Relaxed structures from a DFT study of Mg on Zn's site at the Zn core of the 30° Shockley partial in ZnS (F-43m)

They can include metastable forms and reference structures, such as a clean host or a free molecule. Learned potentials proposed many of the starting structures, and made any amorphous part.

The defect in the dipole's cell (MgS288Zn287, charge +2), relaxed in r2SCAN:
576
Lattice="20.4859 -18.6917 0.9476 19.2474 18.6917 -1.1336 0 0 15.2456" pbc="T T T"
Zn 12.671 9.682 -0.463
Zn 25.895 9.754 -0.53
S 12.696 12.036 -0.461
S 25.89 12.07 -0.49
S 21.548 5.832 -0.366
Zn 17.104 6.577 -0.366
Zn 23.727 6.636 -0.426
S 17.097 8.915 -0.401
S 23.708 8.957 -0.445
Zn 19.298 9.705 -0.397
S 19.316 12.041 -0.379
Zn 14.915 12.799 -0.39
Zn 21.514 12.839 -0.408
Zn 21.61 3.507 -0.281
S 21.561 15.173 -0.345
Zn 17.188 15.935 -0.304
S 24.02 -0.399 -0.074
Zn 19.617 0.386 -0.089
Zn 26.141 0.466 -0.104
Zn 13.015 0.358 0.034
S 21.988 -3.504 0.106
Zn 17.571 -2.736 0.108
Zn 24.176 -2.741 0.12
S 15.392 -3.527 0.194
Zn 15.451 -5.853 0.264
Zn 28.755 -5.854 0.326
S 28.812 -3.478 0.298
S 13.266 -6.655 0.375
Zn 11.029 -2.832 0.472
Zn 8.843 -5.871 0.552
S 8.832 -3.555 0.628
S 35.453 -3.547 0.626
Zn 31.034 -2.786 0.566
Zn 4.511 -2.712 0.733
S 11.023 -0.556 0.772
S 4.62 -0.375 0.829
S 31.192 -0.403 0.813
S 37.788 -0.415 0.756
Zn 8.947 0.414 0.816
Zn 35.617 0.379 0.803
Zn 2.44 0.411 0.898
S 35.753 2.708 0.983
S 9.292 2.714 1.149
Zn 4.827 3.526 1.068
Zn 31.471 3.599 1.112
S 31.446 5.896 1.182
Zn 7.11 6.615 1.221
Zn 29.261 0.622 1.315
S 29.256 2.868 1.342
Zn 11.558 3.395 1.432
S 11.555 5.76 1.401
Zn 27.015 6.683 1.354
S 13.776 8.901 1.449
S 27.006 8.989 1.366
Zn 24.8 12.856 1.425
S 18.236 5.82 1.546
S 24.845 5.863 1.479
Zn 13.766 6.55 1.489
Zn 20.429 6.607 1.537
S 20.408 8.937 1.508
Zn 15.985 9.681 1.502
Zn 22.6 9.733 1.466
S 16.012 12.026 1.515
S 22.607 12.06 1.491
Zn 18.22 12.815 1.531
S 16.115 2.702 1.6
S 22.727 2.719 1.635
Zn 18.305 3.491 1.629
Zn 24.877 3.55 1.559
S 18.274 15.154 1.594
Zn 20.481 15.96 1.571
S 20.721 -0.399 1.839
S 27.325 -0.388 1.817
Zn 16.374 0.383 1.84
Zn 22.889 0.396 1.814
S 14.23 -0.431 1.915
S 23.093 -15.948 2.013
S 18.678 -3.509 2.026
S 25.361 -3.483 2.036
Zn 20.864 -2.73 1.999
Zn 18.713 -15.178 2.057
S 18.767 -12.847 2.129
S 25.376 -12.828 2.1
Zn 20.972 -12.055 2.096
S 20.99 -9.719 2.122
Zn 23.194 -8.942 2.121
S 23.19 -6.599 2.091
Zn 18.748 -5.841 2.103
Zn 25.394 -5.837 2.123
Zn 14.299 -2.756 2.109
Zn 27.577 -2.759 2.116
Zn 14.41 -12.042 2.216
S 27.622 -9.725 2.178
Zn 16.586 -8.946 2.177
S 16.554 -6.62 2.171
S 29.864 -6.626 2.245
S 14.387 -9.728 2.264
Zn 29.842 -8.988 2.281
Zn 12.17 -5.943 2.306
S 12.165 -3.646 2.314
Zn 9.964 -8.954 2.393
S 9.951 -6.643 2.441
Zn 32.086 -5.891 2.393
S 32.141 -3.529 2.47
Zn 34.375 -2.774 2.541
Zn 7.771 -2.718 2.546
S 5.577 -3.51 2.628
S 7.814 -0.386 2.677
S 34.496 -0.426 2.698
Zn 32.364 0.425 2.739
Zn 38.899 0.39 2.668
S 1.348 -0.392 2.804
Zn 5.668 0.428 2.763
Zn 34.702 3.519 2.898
S 32.486 2.735 3.001
S 5.924 2.753 2.979
Zn 8.168 3.492 3.048
S 8.214 5.834 3.135
Zn 30.348 6.671 3.103
S 28.14 5.923 3.246
Zn 28.118 3.635 3.261
Zn 10.445 6.556 3.291
S 10.461 8.914 3.252
Zn 25.895 9.755 3.282
S 25.891 12.071 3.32
S 12.761 2.667 3.382
S 14.906 5.802 3.406
S 21.546 5.832 3.446
Zn 17.11 6.582 3.445
Zn 23.725 6.637 3.387
S 17.099 8.919 3.411
S 23.707 8.958 3.367
Zn 12.674 9.677 3.35
Zn 19.299 9.707 3.414
S 12.702 12.03 3.355
S 19.316 12.042 3.433
Zn 14.919 12.796 3.423
Zn 21.515 12.84 3.404
S 26.005 2.746 3.462
Zn 14.963 3.467 3.48
Zn 21.607 3.507 3.532
S 21.56 15.173 3.468
Zn 17.192 15.935 3.508
S 19.43 2.712 3.552
S 24.022 -0.401 3.732
Zn 19.612 0.389 3.737
Zn 26.153 0.44 3.696
S 11.011 -0.566 3.82
S 17.44 -0.403 3.778
Zn 13.095 0.374 3.772
Zn 22 -15.167 3.924
S 22.007 -3.502 3.907
Zn 17.572 -2.731 3.929
Zn 24.201 -2.739 3.924
S 19.79 -15.967 3.954
S 22.066 -12.832 3.997
Zn 17.685 -12.058 4.042
Zn 24.277 -12.052 4.007
S 24.305 -9.708 4.029
Zn 19.886 -8.947 4.029
S 19.866 -6.613 4.007
S 26.528 -6.585 4.041
Zn 22.063 -5.84 3.991
S 15.393 -3.523 4.026
S 28.761 -3.448 4.049
S 15.481 -12.851 4.109
S 17.686 -9.73 4.074
Zn 26.517 -8.942 4.076
Zn 15.449 -5.85 4.083
Zn 28.743 -5.832 4.123
Zn 13.288 -8.967 4.187
S 13.266 -6.653 4.221
Zn 11.038 -2.831 4.191
S 11.078 -9.713 4.286
Zn 8.844 -5.866 4.357
S 8.839 -3.55 4.423
S 35.459 -3.549 4.443
Zn 31.002 -2.778 4.36
Zn 4.511 -2.715 4.549
S 31.186 -0.401 4.623
S 37.789 -0.415 4.565
Zn 9.034 0.395 4.554
Zn 35.618 0.381 4.614
S 4.612 -0.379 4.671
Zn 2.435 0.411 4.726
S 35.753 2.71 4.794
Zn 4.823 3.528 4.888
Zn 31.471 3.598 4.924
S 9.314 2.696 4.955
S 31.446 5.894 4.994
Zn 7.108 6.622 5.034
Zn 29.257 0.625 5.126
S 29.255 2.87 5.155
Zn 11.571 3.394 5.237
S 11.56 5.757 5.213
Zn 27.018 6.685 5.163
S 27.01 8.992 5.176
Zn 24.806 12.862 5.237
S 24.849 5.858 5.287
Zn 13.769 6.548 5.302
Zn 20.425 6.606 5.349
S 13.779 8.899 5.263
S 20.408 8.937 5.319
Zn 15.987 9.68 5.314
Zn 22.6 9.736 5.277
S 16.014 12.024 5.328
S 22.611 12.064 5.302
Zn 18.221 12.813 5.343
S 16.102 2.699 5.414
S 22.731 2.719 5.444
Zn 18.297 3.484 5.443
Zn 24.883 3.543 5.362
S 18.232 5.816 5.359
S 18.274 15.152 5.407
Zn 20.479 15.958 5.383
S 20.736 -0.402 5.647
S 27.323 -0.383 5.631
Zn 22.9 0.397 5.623
S 14.116 -0.415 5.746
Zn 16.299 0.377 5.661
S 23.09 -15.947 5.827
S 18.693 -3.512 5.834
S 25.357 -3.484 5.849
Zn 20.879 -2.733 5.803
Zn 18.713 -15.176 5.867
S 18.766 -12.845 5.94
S 25.375 -12.825 5.915
Zn 20.972 -12.054 5.907
S 20.989 -9.718 5.933
Zn 23.194 -8.942 5.932
S 23.188 -6.599 5.903
Zn 18.755 -5.843 5.913
Zn 25.392 -5.838 5.936
Zn 27.566 -2.75 5.903
Zn 14.273 -2.741 5.92
Zn 14.413 -12.052 6.027
S 27.622 -9.72 5.99
Zn 16.592 -8.95 5.987
S 16.563 -6.625 5.98
S 29.858 -6.612 6.043
S 14.396 -9.74 6.074
Zn 29.84 -8.977 6.088
Zn 12.145 -5.861 6.121
S 12.098 -3.535 6.13
Zn 9.968 -8.943 6.203
Zn 32.083 -5.885 6.2
S 9.949 -6.629 6.252
S 32.125 -3.524 6.265
Zn 34.365 -2.774 6.347
S 5.596 -3.502 6.439
Zn 7.801 -2.727 6.356
S 7.94 -0.389 6.466
S 34.494 -0.425 6.508
Zn 38.889 0.392 6.48
S 1.334 -0.395 6.617
Zn 5.752 0.412 6.562
Zn 32.362 0.424 6.551
Zn 34.702 3.52 6.711
S 5.94 2.743 6.786
S 32.487 2.735 6.813
Zn 8.178 3.492 6.848
S 8.217 5.835 6.941
Zn 30.347 6.672 6.913
Zn 28.116 3.637 7.073
S 28.139 5.925 7.057
Zn 10.447 6.559 7.099
S 10.461 8.917 7.057
Zn 25.894 9.753 7.091
S 25.889 12.069 7.132
S 12.737 2.649 7.202
S 14.9 5.791 7.22
Zn 23.726 6.636 7.193
S 17.097 8.915 7.223
S 23.707 8.957 7.176
Zn 12.673 9.68 7.16
Zn 19.298 9.705 7.227
S 12.7 12.033 7.161
S 19.317 12.041 7.245
Zn 14.918 12.797 7.233
Zn 21.515 12.84 7.215
S 26.003 2.748 7.273
Zn 14.948 3.451 7.298
Zn 21.608 3.507 7.339
S 21.547 5.832 7.255
Zn 17.104 6.576 7.258
S 21.562 15.173 7.278
Zn 17.191 15.935 7.318
S 19.432 2.712 7.36
S 24.02 -0.4 7.546
Zn 19.615 0.387 7.532
Zn 26.15 0.443 7.508
S 17.445 -0.408 7.558
Zn 21.997 -15.166 7.737
S 22.006 -3.501 7.721
Zn 17.569 -2.736 7.727
Zn 24.2 -2.738 7.736
Zn 13.015 0.358 7.658
S 19.788 -15.966 7.766
S 22.065 -12.83 7.808
Zn 24.275 -12.048 7.819
S 24.305 -9.706 7.84
Zn 19.886 -8.947 7.842
S 19.865 -6.612 7.821
Zn 22.063 -5.84 7.804
S 15.391 -3.528 7.815
S 28.758 -3.444 7.833
S 15.481 -12.851 7.924
Zn 17.685 -12.058 7.854
S 17.686 -9.73 7.889
Zn 26.517 -8.941 7.889
S 26.528 -6.584 7.853
Zn 15.45 -5.853 7.885
Zn 28.742 -5.828 7.929
Zn 13.288 -8.969 7.982
S 13.266 -6.656 7.997
S 11.077 -9.713 8.094
Zn 11.028 -2.833 8.095
Zn 8.843 -5.871 8.175
S 35.458 -3.548 8.247
Zn 30.998 -2.778 8.165
S 8.832 -3.555 8.251
Zn 4.512 -2.711 8.356
S 11.023 -0.556 8.396
S 31.184 -0.4 8.434
S 37.788 -0.415 8.379
Zn 8.947 0.414 8.439
Zn 35.617 0.38 8.425
S 4.621 -0.375 8.452
Zn 2.44 0.411 8.521
S 35.754 2.708 8.605
Zn 4.827 3.526 8.691
Zn 31.471 3.601 8.735
S 9.292 2.714 8.772
S 31.446 5.897 8.805
Zn 7.11 6.616 8.843
Zn 29.255 0.628 8.934
S 29.255 2.874 8.966
S 11.556 5.76 9.025
Zn 27.015 6.684 8.973
S 27.006 8.99 8.987
Zn 24.8 12.856 9.048
Zn 11.558 3.395 9.056
S 24.845 5.862 9.096
Zn 13.766 6.55 9.113
S 13.777 8.901 9.074
S 20.409 8.936 9.131
Zn 15.986 9.681 9.125
Zn 22.601 9.732 9.088
S 16.013 12.026 9.139
S 22.607 12.06 9.114
S 16.116 2.702 9.224
Zn 24.876 3.549 9.169
S 18.236 5.82 9.17
Zn 20.429 6.607 9.16
Zn 18.22 12.815 9.154
S 18.275 15.154 9.218
Zn 20.482 15.96 9.194
S 22.727 2.719 9.254
Zn 18.306 3.49 9.253
S 27.321 -0.381 9.44
Zn 22.886 0.396 9.432
S 14.23 -0.431 9.538
S 20.719 -0.399 9.458
Zn 16.374 0.383 9.463
S 23.093 -15.947 9.635
S 18.677 -3.509 9.643
Zn 20.862 -2.731 9.608
Zn 18.713 -15.177 9.679
S 25.376 -12.827 9.722
Zn 20.972 -12.055 9.719
S 20.99 -9.719 9.745
Zn 23.194 -8.942 9.744
S 23.189 -6.599 9.715
Zn 18.747 -5.841 9.724
Zn 25.393 -5.836 9.749
S 25.357 -3.482 9.66
Zn 14.299 -2.756 9.731
Zn 27.57 -2.751 9.694
S 18.767 -12.847 9.752
Zn 14.41 -12.041 9.839
S 27.622 -9.724 9.801
Zn 16.586 -8.946 9.799
S 16.554 -6.62 9.792
S 29.86 -6.619 9.845
S 14.387 -9.727 9.886
Zn 29.841 -8.982 9.895
Zn 12.17 -5.943 9.928
S 12.165 -3.646 9.936
Zn 9.964 -8.954 10.014
Zn 32.083 -5.885 10.008
S 9.951 -6.643 10.063
S 32.136 -3.524 10.064
Zn 34.371 -2.773 10.154
Zn 7.771 -2.718 10.17
S 5.577 -3.51 10.251
S 7.814 -0.386 10.3
S 34.493 -0.425 10.319
Zn 38.899 0.389 10.29
S 1.349 -0.392 10.427
Zn 5.669 0.428 10.386
Zn 32.361 0.425 10.361
Zn 34.702 3.519 10.52
S 32.487 2.736 10.623
S 5.924 2.753 10.602
Zn 8.168 3.493 10.671
Zn 30.349 6.675 10.726
S 8.214 5.835 10.758
Zn 28.117 3.646 10.881
S 28.139 5.933 10.868
Zn 10.444 6.56 10.912
S 10.458 8.92 10.87
Zn 25.895 9.755 10.904
S 25.892 12.071 10.942
S 12.762 2.668 11.006
S 14.906 5.803 11.03
Zn 23.727 6.636 11.007
S 17.099 8.919 11.034
S 23.708 8.957 10.989
Zn 12.672 9.682 10.971
Zn 19.3 9.707 11.038
S 12.697 12.036 10.973
Zn 14.915 12.798 11.044
Zn 21.515 12.839 11.027
S 25.999 2.765 11.079
Zn 14.964 3.467 11.104
S 21.547 5.832 11.068
Zn 17.11 6.582 11.069
S 19.316 12.042 11.056
S 21.56 15.173 11.092
Zn 17.189 15.935 11.129
S 19.432 2.711 11.174
Zn 21.609 3.506 11.153
Zn 26.137 0.465 11.3
S 11.012 -0.566 11.443
S 17.441 -0.404 11.4
S 24.015 -0.398 11.35
Zn 13.095 0.374 11.396
Zn 19.613 0.387 11.359
Zn 22 -15.168 11.547
S 21.986 -3.505 11.522
Zn 17.574 -2.732 11.549
Zn 24.174 -2.74 11.535
S 19.79 -15.968 11.577
S 22.066 -12.833 11.62
Zn 24.277 -12.053 11.629
S 19.861 -6.615 11.629
Zn 22.058 -5.843 11.613
S 15.394 -3.522 11.647
S 28.789 -3.46 11.599
S 15.481 -12.851 11.731
Zn 17.684 -12.059 11.664
S 17.684 -9.731 11.697
S 24.305 -9.71 11.652
Zn 19.884 -8.949 11.651
Zn 26.516 -8.942 11.698
S 26.527 -6.586 11.665
Zn 15.449 -5.849 11.705
Zn 28.748 -5.836 11.729
Zn 13.289 -8.965 11.809
S 13.266 -6.652 11.843
Zn 11.038 -2.83 11.814
S 11.078 -9.71 11.908
Zn 8.845 -5.866 11.979
S 8.84 -3.549 12.046
Zn 31.013 -2.781 11.962
S 35.454 -3.548 12.059
Zn 4.511 -2.715 12.173
S 31.182 -0.398 12.245
S 37.788 -0.415 12.186
Zn 9.035 0.395 12.177
Zn 35.617 0.38 12.235
S 4.612 -0.379 12.294
Zn 2.435 0.411 12.348
S 35.752 2.709 12.416
Zn 4.823 3.527 12.511
Zn 31.478 3.607 12.545
S 9.315 2.697 12.577
S 31.449 5.902 12.616
Zn 29.265 0.655 12.735
Zn 7.107 6.622 12.656
S 29.259 2.896 12.775
S 11.559 5.76 12.835
Zn 27.018 6.688 12.787
S 27.011 8.995 12.8
Zn 11.57 3.396 12.859
S 24.848 5.864 12.91
Zn 13.768 6.551 12.924
S 13.776 8.902 12.885
S 20.409 8.936 12.942
Zn 15.985 9.682 12.937
Zn 22.601 9.735 12.9
S 22.611 12.063 12.925
Zn 24.806 12.861 12.86
S 16.104 2.698 13.038
Zn 24.881 3.55 12.987
S 18.233 5.815 12.982
Zn 20.426 6.605 12.972
S 16.011 12.026 12.95
Zn 18.218 12.813 12.965
S 18.27 15.152 13.029
Zn 20.476 15.957 13.006
S 22.731 2.719 13.067
Zn 18.299 3.483 13.066
S 27.308 -0.308 13.238
Zn 22.899 0.397 13.246
S 20.736 -0.403 13.27
Zn 16.301 0.376 13.284
Zn 20.873 -2.734 13.426
S 14.117 -0.415 13.369
S 23.09 -15.947 13.45
Zn 18.712 -15.178 13.489
S 25.375 -12.826 13.537
Zn 20.97 -12.059 13.529
S 23.173 -6.613 13.526
Zn 18.753 -5.844 13.535
S 18.688 -3.513 13.457
S 25.28 -3.506 13.466
Zn 14.276 -2.741 13.543
S 18.765 -12.848 13.563
Zn 14.416 -12.049 13.65
S 20.984 -9.724 13.556
S 27.622 -9.72 13.613
Zn 23.188 -8.952 13.554
Zn 16.593 -8.949 13.61
S 16.562 -6.625 13.603
Zn 25.373 -5.851 13.557
Mg 27.574 -2.739 13.551
S 14.397 -9.738 13.697
Zn 29.84 -8.976 13.709
S 29.854 -6.609 13.663
Zn 12.146 -5.86 13.744
Zn 9.969 -8.941 13.826
Zn 32.08 -5.882 13.821
S 12.099 -3.534 13.753
S 9.949 -6.627 13.875
S 32.124 -3.519 13.883
Zn 34.365 -2.774 13.967
Zn 7.801 -2.727 13.979
S 5.596 -3.502 14.062
S 7.94 -0.389 14.089
S 34.495 -0.425 14.13
Zn 38.888 0.391 14.102
S 1.333 -0.396 14.24
Zn 5.752 0.412 14.185
Zn 32.363 0.425 14.172
Zn 34.702 3.519 14.333
S 5.94 2.743 14.409
S 32.486 2.735 14.435
Zn 8.178 3.492 14.471
Zn 30.348 6.674 14.537
S 8.217 5.835 14.564
Zn 28.118 3.643 14.698
S 28.14 5.93 14.682
Zn 10.446 6.561 14.722
S 10.458 8.92 14.681
S 12.737 2.649 14.824
S 14.9 5.792 14.842
S 26 2.766 14.903
Zn 14.948 3.452 14.92
S 19.434 2.711 14.984
S 17.447 -0.408 15.182
S 19.787 -15.967 15.388
Zn 21.997 -15.167 15.36
S 22.064 -12.832 15.431
Zn 24.274 -12.05 15.442
S 19.861 -6.615 15.445
Zn 22.058 -5.843 15.428
S 15.481 -12.851 15.547
Zn 17.684 -12.059 15.477
S 17.684 -9.731 15.512
S 24.304 -9.708 15.463
Zn 19.884 -8.949 15.465
Zn 26.516 -8.942 15.511
S 26.529 -6.585 15.473
Zn 13.289 -8.968 15.605
S 11.078 -9.711 15.718
